| Crystal | Space group | Theory | Cell volume per atom [Å³ per atom] |
|---|---|---|---|
| Ca2AuSb | #62 | r²SCAN+rVV10 | 27.8 |